According to HSE06 on r2SCAN+rVV10 geometries, rock salt-type AlN:Ca,V (16.7% Ca, 8.33% V, relative to all cations) (stress-free, one quasi-random Al36Ca8V4N48 cell) (remark: this method missed its lab check) has a theoretical energy gap (counting any defect levels) of 1.93 eV.